Task: estimate the LC-ωPBE-D3(BJ)/SMD//B3LYP-D4 with no outer waters result for the aqueous conversion of [Ru(C2H5O7P2)(H2O)4] (octahedral, doublet, ligand bound by 2 phosphoryl O, protonated at alcohol O and phosphoryl O) to [Ru(C2H6O7P2)(OH)(H2O)3] (octahedral, doublet, ligand bound by 2 phosphoryl O, protonated at alcohol O and phosphoryl O ×2) (balanced by liquid water; ligand, in any protonation state: 1-hydroxyethane-1,1-diphosphonate) (remark: not checked against measurements).
Answer: standard Gibbs free energy change at 25 °C 5.0 kJ mol⁻¹

Q: What does r2SCAN on r2SCAN+rVV10 geometries give for an O atom (bonded to H and Si) of gaseous hydroxytrimethylsilane (SiMe3(OH)) (isolated molecule)?
A: The ground-state Bader charge of O is -1.46 e and the Q_Bader of O (final state, incl. core-hole charge) is -0.84 e.

Q: What does PBEsol (partly with r2SCAN force constants) + T-matrix and Boltzmann transport give for fluorine in an interstitial position in 4H-silicon carbide in P63mc, No. 186 (4H polytype, charge -1, no free-carrier scattering, 1e20 defects/cm³, averaged over directions) (remark: the same calculation in r2SCAN missed its lab check on dopants that give free carriers; the defect's scattering is probably a little low; from a small supercell, whose images affect the defect strongly)?
A: The lattice thermal conductivity at 300 K with defect scattering from force-constant changes only (defect mass neglected) is 330 W/(m K).

Q: What does ωB97M-V/SMD//B3LYP-D4 give for Si-Ge bond breaking by H2O in the water-solvated SiH2(OH)-GeH3 cluster model of SiGe (3 further explicit waters, in pure water, associative path) (remark: this method missed its lab check; the change with temperature is unreliable; ωB97M-V's barriers for Ge and SiGe are far above those from measured etch rates)?
A: The free energy of activation ΔG_act (80 °C, max. rise from reactants or any prior minimum) is 103.2 kJ mol⁻¹, the log10(k_Eyring/s⁻¹) per bond at 80 °C in pure water is -2.4, the free energy of activation ΔG_act (160 °C, max. rise from reactants or any prior minimum) is 116.7 kJ mol⁻¹ and the log10(k_Eyring/s⁻¹) per bond at 160 °C in pure water is -1.1.

Task: estimate the r2SCAN+rVV10//rev-vdW-DF2 result for the dissociation of adsorbed AlI into adsorbed Al and I on Cu(111) (remark: the same calculation in rev-vdW-DF2 missed its lab check; an earlier saddle may be higher).
Answer: reaction barrier measured from the adsorbed reactant 0.26 eV and apparent activation energy relative to the gas-phase reactant -2.46 eV

Q: What does B2GP-PLYP-D3(BJ)//ωB97X-D3(BJ) give for the reaction CH3F(g) + e⁻ → CH3⁻(g) + F(g) (remark: not checked against measurements)?
A: The 0 K thermochemical limit for the reaction is 4.66 eV.

Q: What does r²SCAN give for Cu substituting for Ni at the (110) twin boundary in MnP-type NiSi (substituting on the most open Ni site, one solute atom per 0.68 nm²) (remark: not checked against measurements)?
A: The E_seg vs. substitutional solute in bulk NiSi (E_seg < 0: segregation favored) is -0.27 eV.

Task: estimate the HSE06 on r2SCAN geometries result for vacancy-mediated migration of ruthenium in titanium nitride in Fm-3m, No. 225 (on Ti's site, paired with a vacancy of Ti) (remark: not checked against measurements; a hybrid on so coarse a k-mesh is unreliable in a metal; activation energies built on it missed their lab check).
Answer: activation energy for migration in three dimensions 3.67 eV